When gaseous RuF (name: ruthenium monofluoride) is calculated with binary-encounter-Bethe (BEB) theory on Hartree-Fock orbitals with an ωB97M-V threshold (remark: not checked against measurements; its ionization threshold is unsure; Hartree-Fock's electronic state may differ from DFT's), the total electron impact ionisation cross-section at 70 eV is 6.99 Å², the total electron impact ionisation cross-section at 100 eV is 7.05 Å², the total electron impact ionisation cross-section at 200 eV is 6.01 Å², the total electron impact ionisation cross-section at 500 eV is 3.77 Å² and the total electron impact ionisation cross-section at 1000 eV is 2.35 Å².

When gaseous ZnMe(dmp) (name: (3-dimethylaminopropyl)(methyl)zinc) is calculated with binary-encounter-Bethe (BEB) theory on Hartree-Fock orbitals with an ωB97M-V threshold (remark: not checked against measurements), the total electron impact ionisation cross-section at 70 eV is 21.0 Å², the total electron impact ionisation cross-section at 100 eV is 20.6 Å², the total electron impact ionisation cross-section at 200 eV is 16.8 Å², the total electron impact ionisation cross-section at 500 eV is 10.2 Å² and the total electron impact ionisation cross-section at 1000 eV is 6.30 Å².

When gaseous RuCpEt(CO)2 (name: dicarbonyl(cyclopentadienyl)(ethyl)ruthenium) is calculated with binary-encounter-Bethe (BEB) theory on Hartree-Fock orbitals with an ωB97M-V threshold (remark: not checked against measurements; Hartree-Fock's electronic state may differ from DFT's), the total electron impact ionisation cross-section at 70 eV is 25.6 Å², the total electron impact ionisation cross-section at 100 eV is 25.4 Å², the total electron impact ionisation cross-section at 200 eV is 20.8 Å², the total electron impact ionisation cross-section at 500 eV is 12.5 Å² and the total electron impact ionisation cross-section at 1000 eV is 7.66 Å².

When gaseous GeMe3(CH2tBu) (name: trimethyl(neopentyl)germane) is calculated with binary-encounter-Bethe (BEB) theory on Hartree-Fock orbitals with an ωB97M-V threshold (remark: not checked against measurements), the total electron impact ionisation cross-section at 70 eV is 25.3 Å², the total electron impact ionisation cross-section at 100 eV is 24.5 Å², the total electron impact ionisation cross-section at 200 eV is 19.2 Å², the total electron impact ionisation cross-section at 500 eV is 11.1 Å² and the total electron impact ionisation cross-section at 1000 eV is 6.70 Å².

When gaseous MoF(OH) (name: fluoro(hydroxo)molybdenum) is calculated with binary-encounter-Bethe (BEB) theory on Hartree-Fock orbitals with an ωB97M-V threshold (remark: not checked against measurements; Hartree-Fock's electronic state may differ from DFT's), the total electron impact ionisation cross-section at 70 eV is 7.25 Å², the total electron impact ionisation cross-section at 100 eV is 7.39 Å², the total electron impact ionisation cross-section at 200 eV is 6.34 Å², the total electron impact ionisation cross-section at 500 eV is 3.99 Å² and the total electron impact ionisation cross-section at 1000 eV is 2.49 Å².

When gaseous GaMe3(AsH3) (name: (arsine)trimethylgallium) is calculated with binary-encounter-Bethe (BEB) theory on Hartree-Fock orbitals with an ωB97M-V threshold (remark: not checked against measurements), the total electron impact ionisation cross-section at 70 eV is 17.6 Å², the total electron impact ionisation cross-section at 100 eV is 16.8 Å², the total electron impact ionisation cross-section at 200 eV is 13.1 Å², the total electron impact ionisation cross-section at 500 eV is 7.70 Å² and the total electron impact ionisation cross-section at 1000 eV is 4.71 Å².

When gaseous BeF (name: beryllium monofluoride) is calculated with binary-encounter-Bethe (BEB) theory on Hartree-Fock orbitals with an ωB97M-V threshold (remark: not checked against measurements), the total electron impact ionisation cross-section at 70 eV is 2.81 Å², the total electron impact ionisation cross-section at 100 eV is 2.78 Å², the total electron impact ionisation cross-section at 200 eV is 2.32 Å², the total electron impact ionisation cross-section at 500 eV is 1.45 Å² and the total electron impact ionisation cross-section at 1000 eV is 0.905 Å².

We ran binary-encounter-Bethe (BEB) theory on Hartree-Fock orbitals with an ωB97M-V threshold on gaseous MgI(NH2) (name: amidoiodomagnesium) (remark: not checked against measurements) and found that its total electron impact ionisation cross-section at 70 eV is 10.7 Å², its total electron impact ionisation cross-section at 100 eV is 9.89 Å², its total electron impact ionisation cross-section at 200 eV is 7.29 Å², its total electron impact ionisation cross-section at 500 eV is 4.05 Å² and its total electron impact ionisation cross-section at 1000 eV is 2.40 Å².

When gaseous CoCl(CO)2 (name: dicarbonylchlorocobalt) is calculated with binary-encounter-Bethe (BEB) theory on Hartree-Fock orbitals with an ωB97M-V threshold (remark: not checked against measurements; Hartree-Fock's electronic state may differ from DFT's), the total electron impact ionisation cross-section at 70 eV is 10.4 Å², the total electron impact ionisation cross-section at 100 eV is 10.6 Å², the total electron impact ionisation cross-section at 200 eV is 9.16 Å², the total electron impact ionisation cross-section at 500 eV is 5.86 Å² and the total electron impact ionisation cross-section at 1000 eV is 3.70 Å².

When gaseous Si2Me6 (name: hexamethyldisilane) is calculated with binary-encounter-Bethe (BEB) theory on Hartree-Fock orbitals with an ωB97M-V threshold (remark: not checked against measurements), the total electron impact ionisation cross-section at 70 eV is 24.2 Å², the total electron impact ionisation cross-section at 100 eV is 23.2 Å², the total electron impact ionisation cross-section at 200 eV is 17.9 Å², the total electron impact ionisation cross-section at 500 eV is 10.3 Å² and the total electron impact ionisation cross-section at 1000 eV is 6.18 Å².

When gaseous MoCl3(OEt) (name: trichloro(ethoxo)molybdenum) is calculated with binary-encounter-Bethe (BEB) theory on Hartree-Fock orbitals with an ωB97M-V threshold (remark: not checked against measurements; Hartree-Fock's electronic state may differ from DFT's), the total electron impact ionisation cross-section at 70 eV is 18.9 Å², the total electron impact ionisation cross-section at 100 eV is 18.7 Å², the total electron impact ionisation cross-section at 200 eV is 15.0 Å², the total electron impact ionisation cross-section at 500 eV is 8.89 Å² and the total electron impact ionisation cross-section at 1000 eV is 5.41 Å².

We ran binary-encounter-Bethe (BEB) theory on Hartree-Fock orbitals with an ωB97M-V threshold on gaseous Mg(OH)(OiPr) (name: hydroxo(isopropoxo)magnesium) (remark: not checked against measurements) and found that its total electron impact ionisation cross-section at 70 eV is 14.2 Å², its total electron impact ionisation cross-section at 100 eV is 14.0 Å², its total electron impact ionisation cross-section at 200 eV is 11.3 Å², its total electron impact ionisation cross-section at 500 eV is 6.72 Å² and its total electron impact ionisation cross-section at 1000 eV is 4.09 Å².

When gaseous AlCl2(SMe) (name: dichloro(methanethiolato)aluminium) is calculated with binary-encounter-Bethe (BEB) theory on Hartree-Fock orbitals with an ωB97M-V threshold (remark: not checked against measurements), the total electron impact ionisation cross-section at 70 eV is 14.9 Å², the total electron impact ionisation cross-section at 100 eV is 14.1 Å², the total electron impact ionisation cross-section at 200 eV is 10.8 Å², the total electron impact ionisation cross-section at 500 eV is 6.14 Å² and the total electron impact ionisation cross-section at 1000 eV is 3.67 Å².

We ran binary-encounter-Bethe (BEB) theory on Hartree-Fock orbitals with an ωB97M-V threshold on gaseous NiS (name: nickel monosulfide) (remark: not checked against measurements; Hartree-Fock's electronic state may differ from DFT's) and found that its total electron impact ionisation cross-section at 70 eV is 6.54 Å², its total electron impact ionisation cross-section at 100 eV is 6.25 Å², its total electron impact ionisation cross-section at 200 eV is 5.02 Å², its total electron impact ionisation cross-section at 500 eV is 3.11 Å² and its total electron impact ionisation cross-section at 1000 eV is 1.96 Å².

When gaseous V(O)Me (name: methyloxovanadium) is calculated with binary-encounter-Bethe (BEB) theory on Hartree-Fock orbitals with an ωB97M-V threshold (remark: not checked against measurements; Hartree-Fock's electronic state may differ from DFT's), the total electron impact ionisation cross-section at 70 eV is 8.31 Å², the total electron impact ionisation cross-section at 100 eV is 8.23 Å², the total electron impact ionisation cross-section at 200 eV is 6.81 Å², the total electron impact ionisation cross-section at 500 eV is 4.16 Å² and the total electron impact ionisation cross-section at 1000 eV is 2.57 Å².

When gaseous tBu-amd (name: the neutral radical of the N,N'-di-tert-butylacetamidinato ligand) is calculated with binary-encounter-Bethe (BEB) theory on Hartree-Fock orbitals with an ωB97M-V threshold (remark: not checked against measurements), the total electron impact ionisation cross-section at 70 eV is 28.4 Å², the total electron impact ionisation cross-section at 100 eV is 28.0 Å², the total electron impact ionisation cross-section at 200 eV is 22.4 Å², the total electron impact ionisation cross-section at 500 eV is 13.2 Å² and the total electron impact ionisation cross-section at 1000 eV is 8.03 Å².

We ran binary-encounter-Bethe (BEB) theory on Hartree-Fock orbitals with an ωB97M-V threshold on gaseous C(OH)2 (name: dihydroxocarbon) (remark: not checked against measurements) and found that its total electron impact ionisation cross-section at 70 eV is 5.04 Å², its total electron impact ionisation cross-section at 100 eV is 5.18 Å², its total electron impact ionisation cross-section at 200 eV is 4.44 Å², its total electron impact ionisation cross-section at 500 eV is 2.78 Å² and its total electron impact ionisation cross-section at 1000 eV is 1.73 Å².

When gaseous NbOF (name: fluorooxoniobium) is calculated with binary-encounter-Bethe (BEB) theory on Hartree-Fock orbitals with an ωB97M-V threshold (remark: not checked against measurements; Hartree-Fock's electronic state may differ from DFT's), the total electron impact ionisation cross-section at 70 eV is 6.60 Å², the total electron impact ionisation cross-section at 100 eV is 6.70 Å², the total electron impact ionisation cross-section at 200 eV is 5.73 Å², the total electron impact ionisation cross-section at 500 eV is 3.60 Å² and the total electron impact ionisation cross-section at 1000 eV is 2.24 Å².

When gaseous SbH2(NCO) (name: dihydrido(isocyanato)antimony) is calculated with binary-encounter-Bethe (BEB) theory on Hartree-Fock orbitals with an ωB97M-V threshold (remark: not checked against measurements), the total electron impact ionisation cross-section at 70 eV is 8.84 Å², the total electron impact ionisation cross-section at 100 eV is 8.62 Å², the total electron impact ionisation cross-section at 200 eV is 6.88 Å², the total electron impact ionisation cross-section at 500 eV is 4.06 Å² and the total electron impact ionisation cross-section at 1000 eV is 2.47 Å².

We ran binary-encounter-Bethe (BEB) theory on Hartree-Fock orbitals with an ωB97M-V threshold on gaseous Se(OMe) (name: methoxoselenium) (remark: not checked against measurements) and found that its total electron impact ionisation cross-section at 70 eV is 8.08 Å², its total electron impact ionisation cross-section at 100 eV is 7.84 Å², its total electron impact ionisation cross-section at 200 eV is 6.21 Å², its total electron impact ionisation cross-section at 500 eV is 3.64 Å² and its total electron impact ionisation cross-section at 1000 eV is 2.20 Å².

When gaseous Zn(acac)2 (name: bis(acetylacetonato)zinc) is calculated with binary-encounter-Bethe (BEB) theory on Hartree-Fock orbitals with an ωB97M-V threshold (remark: not checked against measurements), the total electron impact ionisation cross-section at 70 eV is 28.8 Å², the total electron impact ionisation cross-section at 100 eV is 29.0 Å², the total electron impact ionisation cross-section at 200 eV is 24.4 Å², the total electron impact ionisation cross-section at 500 eV is 15.2 Å² and the total electron impact ionisation cross-section at 1000 eV is 9.45 Å².

When gaseous W(O)H (name: hydridooxotungsten) is calculated with binary-encounter-Bethe (BEB) theory on Hartree-Fock orbitals with an ωB97M-V threshold (remark: not checked against measurements; Hartree-Fock's electronic state may differ from DFT's), the total electron impact ionisation cross-section at 70 eV is 6.66 Å², the total electron impact ionisation cross-section at 100 eV is 6.51 Å², the total electron impact ionisation cross-section at 200 eV is 5.28 Å², the total electron impact ionisation cross-section at 500 eV is 3.17 Å² and the total electron impact ionisation cross-section at 1000 eV is 1.94 Å².

When gaseous RhMe(CO)3 (name: tricarbonyl(methyl)rhodium) is calculated with binary-encounter-Bethe (BEB) theory on Hartree-Fock orbitals with an ωB97M-V threshold (remark: not checked against measurements; Hartree-Fock's electronic state may differ from DFT's), the total electron impact ionisation cross-section at 70 eV is 15.6 Å², the total electron impact ionisation cross-section at 100 eV is 15.8 Å², the total electron impact ionisation cross-section at 200 eV is 13.3 Å², the total electron impact ionisation cross-section at 500 eV is 8.24 Å² and the total electron impact ionisation cross-section at 1000 eV is 5.11 Å².

When gaseous Mo(NtBu)2(OH)2 (name: bis(tert-butylimido)dihydroxomolybdenum) is calculated with binary-encounter-Bethe (BEB) theory on Hartree-Fock orbitals with an ωB97M-V threshold (remark: not checked against measurements; Hartree-Fock's electronic state may differ from DFT's), the total electron impact ionisation cross-section at 70 eV is 31.4 Å², the total electron impact ionisation cross-section at 100 eV is 31.2 Å², the total electron impact ionisation cross-section at 200 eV is 25.4 Å², the total electron impact ionisation cross-section at 500 eV is 15.2 Å² and the total electron impact ionisation cross-section at 1000 eV is 9.27 Å².